Computed values

Calculations on a surface Ge atom (bonded to 4 Ge, and to Mo of the adsorbate; 1.8 Å below the adsorbate-free surface's top heavy atom) beside the adsorbed product of the step MoO2Cl2 → MoO2Cl* + Cl* on bare Ge(100) slab with p(2×2) dimer buckling (coverage 0.78 × 10¹⁴ cm⁻²) with r2SCAN+rVV10 (remark: the product may have lower forms) yield a min. Ge-Ge bond distance of 2.47 Å, a Ge-Ge bond length (max) of 2.54 Å and a r(Ge_surf–Mo_ads) of 2.82 Å.